Calculated properties

When TaNi2Al5 [I4/mmm] is calculated with DFT-r2SCAN (remark: metallic, and in good metals electrons carry most of the heat), the B/G is 1.59, the longitudinal speed of sound is 6.58 km s⁻¹, the shear sound velocity is 3.85 km s⁻¹, the mean sound velocity v_m is 4.27 km s⁻¹, the θ_D is 531 K and the amorphous limit of the lattice thermal conductivity is 1.4 W m-1 K-1. We ran DFT-r2SCAN on Sc7In [Fm-3m] (remark: metallic, and in good metals electrons carry most of the heat) and found that its B/G is 1.70, its longitudinal speed of sound is 5.30 km s⁻¹, its shear sound velocity is 3.05 km s⁻¹, its mean sound velocity v_m is 3.38 km s⁻¹, its θ_D is 348 K and its amorphous limit of the lattice thermal conductivity is 0.76 W m-1 K-1. When Ag₂Ga₂Se₃Te [C2] is calculated with r2SCAN+rVV10, the B/G is 3.59, the longitudinal speed of sound is 3.65 km s⁻¹, the shear sound velocity is 1.64 km s⁻¹, the mean sound velocity v_m is 1.85 km s⁻¹, the θ_D is 187 K and the amorphous limit of the lattice thermal conductivity is 0.44 W m-1 K-1. When Zn4P6ON12 [I-43m] is calculated with DFT-r2SCAN, the B/G is 1.85, the longitudinal speed of sound is 8.46 km s⁻¹, the shear sound velocity is 4.74 km s⁻¹, the mean sound velocity v_m is 5.28 km s⁻¹, the θ_D is 701 K and the amorphous limit of the lattice thermal conductivity is 2.0 W m-1 K-1. We ran DFT-r2SCAN on Sc2IrAu [P4/mmm] (remark: metallic, and in good metals electrons carry most of the heat) and found that its B/G is 2.84, its longitudinal speed of sound is 4.31 km s⁻¹, its shear sound velocity is 2.11 km s⁻¹, its mean sound velocity v_m is 2.37 km s⁻¹, its θ_D is 269 K and its amorphous limit of the lattice thermal conductivity is 0.69 W m-1 K-1. We ran DFT-r2SCAN on La2ScAu4Al3 [P-4m2] (remark: metallic, and in good metals electrons carry most of the heat) and found that its B/G is 3.27, its longitudinal speed of sound is 3.81 km s⁻¹, its shear sound velocity is 1.77 km s⁻¹, its mean sound velocity v_m is 2.00 km s⁻¹, its θ_D is 213 K and its amorphous limit of the lattice thermal conductivity is 0.53 W m-1 K-1. When O₃SeY₃ [R-3] is calculated with DFT-r2SCAN, the B/G is 1.82, the longitudinal speed of sound is 5.96 km s⁻¹, the shear sound velocity is 3.36 km s⁻¹, the mean sound velocity v_m is 3.73 km s⁻¹, the θ_D is 423 K and the amorphous limit of the lattice thermal conductivity is 1.0 W m-1 K-1. When Y2ScAgN [P4/mmm] is calculated with DFT-r2SCAN (remark: metallic, and in good metals electrons carry most of the heat), the B/G is 1.55, the longitudinal speed of sound is 5.61 km s⁻¹, the shear sound velocity is 3.30 km s⁻¹, the mean sound velocity v_m is 3.66 km s⁻¹, the θ_D is 399 K and the amorphous limit of the lattice thermal conductivity is 0.91 W m-1 K-1. We ran DFT-r2SCAN on CaCu₄Si₃ [P4/mmm] (remark: metallic, and in good metals electrons carry most of the heat) and found that its B/G is 2.15, its longitudinal speed of sound is 5.88 km s⁻¹, its shear sound velocity is 3.15 km s⁻¹, its mean sound velocity v_m is 3.52 km s⁻¹, its θ_D is 424 K and its amorphous limit of the lattice thermal conductivity is 1.1 W m-1 K-1. When AlF₆LiYb [P-31c] is calculated with DFT-r2SCAN, the B/G is 2.00, the longitudinal speed of sound is 4.99 km s⁻¹, the shear sound velocity is 2.74 km s⁻¹, the mean sound velocity v_m is 3.05 km s⁻¹, the θ_D is 398 K and the amorphous limit of the lattice thermal conductivity is 1.1 W m-1 K-1. We ran DFT-r2SCAN on Cu₂LuO₄ [I4₁/a] and found that its B/G is 2.41, its longitudinal speed of sound is 5.87 km s⁻¹, its shear sound velocity is 3.03 km s⁻¹, its mean sound velocity v_m is 3.39 km s⁻¹, its θ_D is 461 K and its amorphous limit of the lattice thermal conductivity is 1.4 W m-1 K-1. We ran DFT-r2SCAN on AlIn₄Zr₅ [P4/mmm] (remark: metallic, and in good metals electrons carry most of the heat) and found that its B/G is 1.79, its longitudinal speed of sound is 4.93 km s⁻¹, its shear sound velocity is 2.79 km s⁻¹, its mean sound velocity v_m is 3.10 km s⁻¹, its θ_D is 333 K and its amorphous limit of the lattice thermal conductivity is 0.76 W m-1 K-1.